Formula & Symmetry & System & Functional & Remark & Result \\
\hline
Nb & Im-3m & Si migration by the interstitial mechanism & optB86b-vdW on r2SCAN geometries & the same calculation in r2SCAN missed its lab check & height of the highest saddle point above the substitutional configuration of the diffusing atom 3.04 eV \\
HCHO adsorbed on the hydrogen-terminated Si$_{0.5}$Ge$_{0.5}$(100) surface with a (2×1) dimer reconstruction and a single H on each dimer atom & - & coverage 0.82 per nm², reacted: CH3O (with H from the surface, on Si) & ωB97M-V//r2SCAN+rVV10 & not checked against measurements; one random arrangement of the alloy; other products may be lower & reactive chemisorption energy, gas-phase reference (negative = exothermic) -2.06 eV \\
amorphous InGaZnO$_{4}$ with a surface OH concentration of 6.9 per nm² & - & reaction O-AlMe(OiPr)* + H2O → O-Al(OH)(OiPr)* + CH4 (co-reactant's ligand exchange; following O-H* + AlMe2(OiPr) → O-AlMe(OiPr)* + CH4; the grafted Al is bonded to two O of the surface), 1.16 nm² surface cell & transition-state theory on rev-vdW-DF2//r2SCAN+rVV10 & r2SCAN+rVV10 missed its lab check on barriers; one patch of a glass that a learned potential made & base-10 logarithm of the per-site rate (s⁻¹, per free site) of barrier crossing from the gas at 1 Torr and 100 °C -4.1; base-10 logarithm of the per-site rate (s⁻¹, per free site) of barrier crossing from the gas at 1 Torr and 200 °C -2.8; base-10 logarithm of the per-site rate (s⁻¹, per free site) of barrier crossing from the gas at 1 Torr and 300 °C -2.0; base-10 logarithm of the per-site rate (s⁻¹, per free site) of barrier crossing from the gas at 1 Torr and 400 °C -1.4; log10[k(100 °C)/s⁻¹], starting from the adsorbed state -3.4; log10[k(200 °C)/s⁻¹], starting from the adsorbed state -0.1 \\
reaction MoCp2(NH)* → MoCp(NH)* + (Cp)* on Mo/N-terminated β-Mo2N(001) & - & - & rev-vdW-DF2 & this method puts whole depositions too far uphill; the program warned about an electronic state & surface reaction energy ΔE, each adsorbate in its own cell -0.93 eV \\